- the gas-phase protolysis Ni(CH2CHCH2)2 + HI → Ni(CH2CHCH2)I + CH3CHCH2: ωB97M-V//ωB97X-D3(BJ) (remark: this method missed its lab check on activation energies) activation enthalpy at 298 K (from separated reactants, singlet path) 16.4 kJ/mol
- single Rh atom adsorbed at a close-packed step of Ni(100): r2SCAN+rVV10 (remark: this method missed its lab check on metal adatoms) adsorption energy at the step's foot, from the free atom (negative if bound) -5.363 eV
- Al diffusion along the coincidence interface of Cu(111) with Al-terminated α-Al2O3(0001), periodic interface cell with 13:4 surface cells, 13.9° between the lattices, Al2O3 strain -4.2% × -4.2%: RPBE (remark: the same calculation in r2SCAN missed its lab check; an idealized interface; the cell's two interfaces act on each other across the thin layer) energy of the substitutional Al above the most stable state of Al there 0.21 eV, energy of the Al interstitial or interstitialcy above the most stable state of Al there 0.97 eV
- gadolinium-doped HfO2 in the polar Pca2_1 phase, Gd on 12.5% of cation sites with compensating V_O on 3.12% of O sites, (001) film, -2% biaxial strain, one Hf28Gd4O62 SQS: HSE06 on r2SCAN+rVV10 geometries (remark: not checked against measurements; 4f levels left out) theoretical band gap (counting any defect levels) 5.47 eV
- α-cristobalite SiO2(101) with 4.9 single silanols per nm², band of the rock of CH3 bonded to Si (mixed with the antisymmetric Si-C stretch of CH3 bonded to Si; motion of the slab's own bonds; the 3rd highest in wavenumber of 3 such; 2 modes per cell) at the reacting site before the step O-SiMe3* + ZrCp(NMe2)3 → O-Zr(C5H5)(NMe2)2* + SiMe3(NMe2) (earlier: SiMe3(NMe2) binds at O-H and loses NMe2 as HNMe2), 1.6 nm² cell: PBEsol (remark: such values missed their lab check in r2SCAN+rVV10; less sure, as it couples to atoms that were held) harmonic wavenumber (intensity-weighted mean) 641 cm-1
- a-In–Ga–Zn–O with cation ratio In:Ga:Zn = 2:1:3, O atom (bonded to 4 Zn; 3.24 Å from the defect) at an O vacancy (charge 0; the missing O was bonded to 2 In and 1 Zn; nearest metals In at 1.7 Å, In at 2.2 Å, Zn at 2.4 Å, In at 3.0 Å and In at 3.1 Å): LAK on r2SCAN geometries (remark: such values missed their lab check; a learned potential made the glass) quadrupole coupling C_Q of ¹⁷O 2.74 MHz
- reaction Ru(chd)(CO)3* + O* → Ru(cyclo[CH2CHCHCHCHCH])(CO)3* + OH* on Ru(10-15), chd: 1,3-cyclohexadiene: r2SCAN+rVV10//rev-vdW-DF2 (remark: this method puts whole depositions too far uphill; an adsorbate's ring lies on the surface, and has nearly left its metal) reaction energy (each species adsorbed separately) -0.52 eV
- cubic aluminium antimonide (AlSb) (F-43m), zinc on the aluminum sublattice at the Sb-core 30° Shockley partial dislocation, Burgers vector 1/6⟨112⟩, line along ⟨110⟩, glide plane (111), core structure: glide set, with its core atoms paired along the line, one defect per 17.5 Å of line: HSE06 on r2SCAN geometries (remark: not checked against measurements) most stable charge state (at the core, Fermi level at mid-gap) -1 e, most stable charge state (in the bulk, Fermi level at mid-gap) -1 e